Computed values

Q: What does LDA on r2SCAN+rVV10 geometries give for a polar o-phase (Pca21) ZrO$_2$ (111) film with 5 layers of metal ions and vacuum on both sides (polar axis along c, 4 O replaced by NH on each surface per 46 Å² cell) (remark: not checked against measurements; includes the effect of the field from its faces' net charge)?
A: The slab excess energy over the bulk crystal and isolated NH$_3$ and H$_2$O at 0 K, divided by the combined area of both faces is 2.904 J/m², the formation energy relative to bulk monoclinic P21/c and gas-phase NH$_3$ and H$_2$O at 0 K is 869.6 meV per cation and the reaction energy relative to the bare film per O replaced by NH, with NH$_3$ consumed and H$_2$O released (negative if favorable) is 0.978 eV.